First-principles data

Task: estimate the transition-state theory on r²SCAN+rVV10 (no better than guessing on published processes) result for the initial uptake of MoCl5 after the inhibitor aniline (100 Pa; a layer with a one-molecule gap in each cell wherever it stays) on bare Mo(110) versus amorphous Ta2O5 with 4.7 OH per nm² (precursor at 10 Pa) (remark: this method missed its lab check on sticking probabilities; first steps on ideal surfaces, not a film's selectivity; one patch of a glass that a learned potential made; the limits are for a further step that takes 1 s or no time; the slab has a lower form; this approach missed its lab check on selectivity; uptake on Mo(110) may be too high; uptake on Ta2O5 may be too low).
Answer: lower limit of log10 of the uptake-rate ratio Mo(110)/Ta$_2$O$_5$ at 250 °C 0.2, lower limit of log10 of the uptake-rate ratio Mo(110)/Ta$_2$O$_5$ at 400 °C 0.9, upper limit of log10(R_Mo(110)/R_Ta$_2$O$_5$) for uptake at 250 °C 1.4 and upper limit of log10(R_Mo(110)/R_Ta$_2$O$_5$) for uptake at 400 °C 2.1